First-principles data

| formula | case | method | remark | result |
|---|---|---|---|---|
| reaction Ni(CH2CHCH2)(Cp)* → Ni(Cp)* + CH2CHCH2* on Ni-terminated δ-Ni2Si(100) (axes b < a < c) precovered with 22.9 Ni per nm² | 1.05 nm² of surface per periodic cell | harmonic transition-state theory on rev-vdW-DF2 | this method missed its lab check on clean surfaces' barriers; an adsorbate's ring lies on the surface, and has nearly left its metal; an adsorbed state may be short-lived; the barrier may be too high, as the path starts above the reactants' lowest state; the program warned about an electronic state; no saddle was found on the path; may be too fast, as any rise to the separated fragments isn't counted | log10 of the forward rate constant in s⁻¹ (200 °C) 9.5; log10 of the forward rate constant in s⁻¹ (300 °C) 10.3; log10 of the forward rate constant in s⁻¹ (400 °C) 10.8 |
| CH<sub>3</sub>CH(CH<sub>3</sub>)NH_ads → CH<sub>3</sub>CH(CH<sub>3</sub>)N_ads + H_ads on aluminum-terminated NiAl(100) | - | harmonic transition-state theory on RPBE//rev-vdW-DF2 | - | log10 of the forward rate constant in s⁻¹ (200 °C) 1.8; log10 of the forward rate constant in s⁻¹ (300 °C) 3.9; log10 of the forward rate constant in s⁻¹ (400 °C) 5.3; log10 of the backward rate constant in s⁻¹ (300 °C, per site at unit coverages) 5.0 |
| reaction Cu(iPr-amd)* → Cu* + iPr-amd* on Al/Cu-terminated η2-CuAl(001) (axes b < c < a) | iPr-amd: N,N'-diisopropylacetamidinate | harmonic transition-state theory on rev-vdW-DF2 | this method missed its lab check on barriers | log10 of the forward rate constant in s⁻¹ (200 °C) 3.8; log10 of the forward rate constant in s⁻¹ (300 °C) 5.3; log10 of the forward rate constant in s⁻¹ (400 °C) 6.4; log10 of the backward rate constant in s⁻¹ (300 °C, per site at unit coverages) 3.4; log10 of the reaction probability per collision from the gas (300 °C) 0.0 |
| the reaction cyclo[CCH(O)CH2CH2CHCHCH2CH2]* → cyclo[CCH(O)CH2CH2CCHCH2CH2]* + H* on Rh(100) | - | harmonic transition-state theory on RPBE//rev-vdW-DF2 | - | log10 of the forward rate constant in s⁻¹ (200 °C) 10.1; log10 of the forward rate constant in s⁻¹ (300 °C) 10.6; log10 of the forward rate constant in s⁻¹ (400 °C) 11.0; log10 of the backward rate constant in s⁻¹ (300 °C, per site at unit coverages) 8.1 |
| surface step Mo(CH<sub>3</sub>)Cl<sub>3</sub>* + H* → MoCl<sub>3</sub>* + CH<sub>4</sub>* on the (111) face of molybdenum | - | harmonic transition-state theory on RPBE//rev-vdW-DF2 | only an estimate, as no saddle converged; further bonds break past the saddle | log10 of the forward rate constant in s⁻¹ (200 °C, per site at unit coverages) 7.4; log10 of the forward rate constant in s⁻¹ (300 °C, per site at unit coverages) 8.6; log10 of the forward rate constant in s⁻¹ (400 °C, per site at unit coverages) 9.4; log10 of the backward rate constant in s⁻¹ (300 °C, per site at unit coverages) -0.4 |
| the reaction CH3CNCH* → CH2CNCH* + H* on Co/Si-terminated CoSi2(110) | - | harmonic transition-state theory on RPBE//rev-vdW-DF2 | - | log10 of the forward rate constant in s⁻¹ (200 °C) 4.2; log10 of the forward rate constant in s⁻¹ (300 °C) 5.7; log10 of the forward rate constant in s⁻¹ (400 °C) 6.7; log10 of the backward rate constant in s⁻¹ (300 °C, per site at unit coverages) 9.8 |
| reaction Ru(CH2CHCHCH2)(PhEt)* → Ru(CH2CHCHCH)(PhEt)* + H* on Ru(10-11) | PhEt: ethylbenzene | harmonic transition-state theory on r2SCAN+rVV10//rev-vdW-DF2 | the same calculation in rev-vdW-DF2 missed its lab check on barriers; an adsorbate's ring lies on the surface, and has nearly left its metal | log10 of the forward rate constant in s⁻¹ (200 °C) 10.5; log10 of the forward rate constant in s⁻¹ (300 °C) 11.0; log10 of the forward rate constant in s⁻¹ (400 °C) 11.3 |
| reaction Cu(P(CH3)3)(acac)* → Cu(acac)* + P(CH3)3* on Al/Cu-terminated θ-CuAl2(101) | acac: acetylacetonate | harmonic transition-state theory on r2SCAN+rVV10//rev-vdW-DF2 | the same calculation in rev-vdW-DF2 missed its lab check on barriers | log10 of the forward rate constant in s⁻¹ (200 °C) 9.1; log10 of the forward rate constant in s⁻¹ (300 °C) 9.8; log10 of the forward rate constant in s⁻¹ (400 °C) 10.2; log10 of the backward rate constant in s⁻¹ (300 °C, per site at unit coverages) 3.2; log10 of the reaction probability per collision from the gas (300 °C) 0.0 |